[r²SCAN+rVV10] Na18LiMg17RhBi17 (space group No. 6): V/N = 27.9 A^3/atom
[r²SCAN] Ti3Ru4Ge (space group No. 229): ΔEf = -0.79 eV/atom
[r²SCAN] Al2Ti5N3 (space group No. 166), (01-18) face: electron work function = 3.47 eV
[r²SCAN+rVV10] Zr2Se (space group No. 58), (010) face: surface energy σ = 1.64 J/m^2
[HSE06] Cd4OTe3 (space group No. 121): calculated E_gap = 0.75 eV
[r²SCAN] Ag9Au17Sb (space group No. 44): modulus of elasticity in shear = 27 GPa, Young's modulus (Y) = 76 GPa
[r²SCAN] HfNBr (space group Pmmn): net spin moment = 0.00 μB/atom
[r²SCAN] LiPtAsS2 (space group No. 4): DOS effective mass of electrons mde = 1.43 m₀, density of states effective mass of holes mdh = 3.54 m₀, averaged hole mass from the r2SCAN meta-GGA = 0.96 m₀, minimum CB to CB+1 separation ΔE_min around the CBM = 0.83 eV, electron effective mass in the lightest direction = 0.41 m₀, maximum directional electron effective mass = 0.87 m₀
[r²SCAN+rVV10] SnGe5 (space group P-1): calculated E_gap = 0.10 eV
[rev-vdW-DF2] L-antimony(III) oxyfluoride: calculated smallest direct gap = 3.20 eV
[G0W0 from r²SCAN (with r²SCAN's spin-orbit coupling added)] Cd6ZnSb2Te4 (space group No. 5): calculated minimum direct band gap (G0W0+SOC) = 0.86 eV, calculated offset of the smallest direct gap above the band gap in G0W0 with SOC = 0.00 eV
[r²SCAN+rVV10] Hf5Pt2Cu3In3Sn2 (space group No. 8): modulus of elasticity in shear = 72 GPa, Young's modulus (Y) = 182 GPa
[r²SCAN] Ni2Pt7 (space group No. 71), (017) face: surface energy σ = 1.67 J/m^2
[r²SCAN] D03 Fe3Co (space group Fm-3m), (111) surface: surface energy σ = 2.87 J/m^2
[r²SCAN] Mg4SnTaN6 (space group No. 5), (10-1) face: surface energy σ = 0.96 J/m^2
[r²SCAN] BaVO2(AsO4) (space group No. 14): modulus of elasticity in shear = 31 GPa, Young's modulus (Y) = 80 GPa
[r²SCAN+rVV10] HgBe3Se4 (space group No. 121): ΔEf = -0.72 eV/atom
[an optimally tuned hybrid (PBE-based)] K2VSbS5 (space group No. 11): optimally tuned short-range exact-exchange fraction = 33.0 %, quadratic spread of the Wannier function used to tune the functional = 2.15 Å²
[r²SCAN] Cs3Zn3As2P (space group No. 63), (001) face (remark: may be polar): surface energy σ = 0.37 J/m^2
[r²SCAN+U] Bi2Mg8O11 (space group No. 4): calculated E_gap = 1.79 eV
[r²SCAN] Sc2RuAl (space group No. 225), (311) face: electron work function = 3.60 eV
[r²SCAN] La2SiO5 (lanthanum oxyorthosilicate) (space group No. 14): net spin moment = 0.00 μB/atom
[DD-r²SCANH with spin-orbit coupling] rock salt barium oxide (space group No. 225): bandgap difference (lowest direct − fundamental, DD-r2SCANH) = 0.00 eV
[RPBE] Ni6GeSi (space group No. 123), (001) face: adsorption energy of atomic oxygen at the GGA-RPBE level = -0.35 eV, RPBE Ead(CO) = -1.84 eV, relative adsorption energy Ead(O) − Ead(CO) at the RPBE level = 1.49 eV
[HSE06] Li3Ga2N3 (space group No. 186): calculated E_gap = 2.23 eV
[r²SCAN] MnHf4N5 (space group No. 87): calculated E_gap = 0.00 eV
[r²SCAN] BaSrMn2O6 (space group No. 157): V/N = 13.2 A^3/atom
[HSE06] RaSnAs2 (space group No. 140): calculated E_gap = 0.30 eV
[r²SCAN+rVV10] K3SbS3 (potassium thioantimonite) (space group No. 198), (111) face: surface energy σ = 0.40 J/m^2
[GGA-PBEsol] Sc11Tl2B20 (space group No. 187): bulk resistivity at room temperature = 13.6 micro-ohm cm
[optB86b-vdW] TaNbTe2S2 (space group No. 164), (0001) face: electron work function = 6.26 eV
[r²SCAN] Ba3SrSn2RuO10 (space group No. 36), (111) face (remark: perhaps lowered by a distortion): surface energy σ = 0.84 J/m^2